Calculated properties

InGaZnO4 (amorphous), Ga atom (neighbours O at 1.85, 1.87 and 1.92 Å; H at 1.60 Å; nearest metal Ga at 2.97 Å; 1.6 Å from the defect) at interstitial H (charge -1; as H on metal; nearest metals Ga at 1.6 Å, Zn at 2.0 Å, Ga at 2.8 Å, In at 3.0 Å and Ga at 3.3 Å) by r2SCAN ΔSCF (remark: not checked against measurements; a learned potential made the glass; usually not the lowest form at this charge; includes a lasting rearrangement of the glass; without the cell's charged background, about 0.2 eV higher per unit of positive charge) -> ΔBE(Ga 2p) relative to the Ga mean in the defect-free film 0.02 eV